With PBEsol, we obtain for monoclinic ordered SnS1.25Se0.75 [Cm] (-0.8% uniaxial strain along [100]) an energy relative to the unstrained structure of 0.336 meV per atom and a uniaxial stress σ (positive in tension) of -0.511 GPa.

With PBEsol, we obtain for rhombohedral ordered Ge2.5Si0.5N4 [R-3m] (+2% biaxial strain in the (0001) plane) an energy relative to the unstrained structure of 13.97 meV per atom and an average in-plane normal stress (+ tensile, − compressive) of 11.39 GPa.

Calculations on cubic B6Ca [Pm-3m] (+2.4% biaxial strain in the (110) plane, other dimensions held) with PBE+D4 (remark: doubtful: it includes the strain energy of another functional's geometry) yield an energy relative to the unstrained structure of 20.02 meV per atom.

Calculations on orthorhombic N3PW [Amm2] (+1% biaxial strain in the (010) plane) with PBEsol yield an energy relative to the unstrained structure of 3.550 meV per atom and an average in-plane normal stress (+ tensile, − compressive) of 4.406 GPa.

With MACE-MPA-0 (machine-learned potential), we obtain for rhombohedral ordered MgGe0.5Si0.5O3 [R3] (-0.5% biaxial strain in the (0001) plane) an energy relative to the unstrained structure of 0.700 meV per atom and an average in-plane normal stress (+ tensile, − compressive) of -2.375 GPa.

With PET-OMat-S (machine-learned potential), we obtain for scheelite-type GeHfO4 (-0.5% uniaxial strain along [100]) an energy relative to the unstrained structure of 0.276 meV per atom and a uniaxial stress σ (positive in tension) of -1.608 GPa.

Calculations on TaW3S8 [Cm] (-2% biaxial strain in the (100) plane) with LDA yield an energy relative to the unstrained structure of 13.65 meV per atom and an average in-plane normal stress (+ tensile, − compressive) of -6.620 GPa.

With MACE-MPA-0+D3(BJ) (machine-learned potential), we obtain for Mg2CdZn3O6 [Cm] (-0.75% uniaxial strain along [001]) an energy relative to the unstrained structure of 0.198 meV per atom and a uniaxial stress σ (positive in tension) of -0.662 GPa.

With Stillinger-Weber (force field), we obtain for monoclinic S2SeZn3 [Cc] (-2.4% uniaxial strain along [100], other dimensions held) an energy relative to the unstrained structure of 5.204 meV per atom and a uniaxial stress σ (positive in tension) of -3.306 GPa.

Calculations on rhombohedral Al2BiLaO6 [R32] (+1.5% biaxial strain in the (0001) plane) with PBE yield an energy relative to the unstrained structure of 5.894 meV per atom and an average in-plane normal stress (+ tensile, − compressive) of 5.873 GPa.

With SevenNet-l3i5 (machine-learned potential), we obtain for cubic Co4NbTi [F-43m] (+1.5% biaxial strain in the (001) plane, other dimensions held) an energy relative to the unstrained structure of 7.294 meV per atom and an average in-plane normal stress (+ tensile, − compressive) of 6.076 GPa.

Calculations on orthorhombic O9Pb3Ti2Zr [Pmm2] (+1.5% uniaxial strain along [100]) with LDA yield an energy relative to the unstrained structure of 1.527 meV per atom and a uniaxial stress σ (positive in tension) of 2.567 GPa.

With LDA, we obtain for orthorhombic ordered YSc2.5In0.5N4 [Cmmm] (+1.5% shear strain between [010] and [001]) an energy relative to the unstrained structure of 1.202 meV per atom and a shear stress component of 2.158 GPa.

With rev-vdW-DF2, we obtain for tetragonal ordered Sn0.5Ge0.5O [P4/nmm] (-1.5% biaxial strain in the (001) plane) an energy relative to the unstrained structure of 4.877 meV per atom and an average in-plane normal stress (+ tensile, − compressive) of -3.139 GPa.

With PET-OMat-S (machine-learned potential), we obtain for a sheet of CNb2S2 (+2% uniaxial strain along a shortest lattice vector) an energy relative to the unstrained structure of 4.134 meV per atom and a σ2D (uniaxial, tensile positive) of 3.499 N/m.

Calculations on hexagonal LiSnSr [P6_3/mmc] (+1% biaxial strain in the (0001) plane) with TPSS yield an energy relative to the unstrained structure of 1.379 meV per atom and an average in-plane normal stress (+ tensile, − compressive) of 0.773 GPa.

With PET-OMat-S (machine-learned potential), we obtain for trigonal La2O2Se [P-3m1] (-2% biaxial strain in the (0001) plane) an energy relative to the unstrained structure of 8.796 meV per atom and an average in-plane normal stress (+ tensile, − compressive) of -3.463 GPa.

Calculations on tetragonal ordered Hf0.5Zr0.5SiO4 [I-4m2] (+2.4% uniaxial strain along [100]) with PET-MAD-S 1.6 (machine-learned potential) yield an energy relative to the unstrained structure of 6.785 meV per atom and a uniaxial stress σ (positive in tension) of 8.035 GPa.

With PET-MAD-S 1.6 (machine-learned potential), we obtain for tetragonal CSi3 [P-4m2] (+2.25% shear strain between [100] and [001]) an energy relative to the unstrained structure of 2.686 meV per atom and a shear stress component of 2.593 GPa.

With MACE-MPA-0+D3(BJ) (machine-learned potential), we obtain for Ga3Al3NP5 [Cm] (+2% uniaxial strain along [010]) an energy relative to the unstrained structure of 2.501 meV per atom and a uniaxial stress σ (positive in tension) of 2.140 GPa.

Calculations on a sheet of ordered GaTe0.5Se0.25S0.25 (-1% uniaxial strain along a shortest lattice vector) with PET-OMat-S (machine-learned potential) yield an energy relative to the unstrained structure of 0.691 meV per atom and a σ2D (uniaxial, tensile positive) of -0.662 N/m.

Calculations on orthorhombic ordered HgSe0.25Te0.5S0.25 [Aem2] (-2.25% biaxial strain in the (001) plane) with SevenNet-0 (machine-learned potential) yield an energy relative to the unstrained structure of 2.384 meV per atom and an average in-plane normal stress (+ tensile, − compressive) of -0.533 GPa.

Calculations on high quartz (O2Si) (+2.4% biaxial strain in the (0001) plane, other dimensions held) with non-SCC DFTB (tight binding) yield an energy relative to the unstrained structure of 13.93 meV per atom and an average in-plane normal stress (+ tensile, − compressive) of 6.912 GPa.

Calculations on rhombohedral Ge2N4Sn [R3m] (+3.6% shear strain between [1-100] and [11-20]) with PBEsol yield an energy relative to the unstrained structure of 6.153 meV per atom and a shear stress component of 4.940 GPa.

Calculations on tetragonal Al5Cu3Ni2 [P4/mmm] (+1.5% shear strain between [001] and [100]) with PET-OMat-S (machine-learned potential) yield an energy relative to the unstrained structure of 0.830 meV per atom and a shear stress component of 1.383 GPa.

With CHGNet 0.3.0 (machine-learned potential), we obtain for BiPd [P63/mmc] (+1.6% uniaxial strain along [1-100]) an energy relative to the unstrained structure of 0.117 meV per atom and a uniaxial stress σ (positive in tension) of 0.113 GPa.

With PET-MAD-S 1.6+D3(BJ) (machine-learned potential), we obtain for trigonal ordered InTe0.5Se0.25S0.25 [P3m1] (-0.75% biaxial strain in the (0001) plane) an energy relative to the unstrained structure of 0.856 meV per atom and an average in-plane normal stress (+ tensile, − compressive) of -0.582 GPa.

Calculations on hcp Cu [P63/mmc] (+1% biaxial strain in the (0001) plane) with PET-OMAD-S (machine-learned potential) yield an energy relative to the unstrained structure of 2.064 meV per atom and an average in-plane normal stress (+ tensile, − compressive) of 2.823 GPa.

With PBE+D3(BJ), we obtain for trigonal ordered MoSe1.5Te0.5 [P3m1] (-0.8% biaxial strain in the (0001) plane) an energy relative to the unstrained structure of 1.848 meV per atom and an average in-plane normal stress (+ tensile, − compressive) of -1.683 GPa.

Calculations on trigonal ordered Sn0.25Si0.25Ge0.5 [P3m1] (+3.6% uniaxial strain along [1-100]) with GFN1-xTB (tight binding) yield an energy relative to the unstrained structure of 5.897 meV per atom and a uniaxial stress σ (positive in tension) of 2.191 GPa.

With PET-OMat-S (machine-learned potential), we obtain for PtNiGeSi [Pm] (+2% biaxial strain in the (010) plane, other dimensions held) an energy relative to the unstrained structure of 11.16 meV per atom and an average in-plane normal stress (+ tensile, − compressive) of 5.796 GPa.

With PET-OMat-S (machine-learned potential), we obtain for monoclinic O5SnW [Pm] (+1% biaxial strain in the (001) plane, other dimensions held) an energy relative to the unstrained structure of 3.700 meV per atom and an average in-plane normal stress (+ tensile, − compressive) of 4.080 GPa.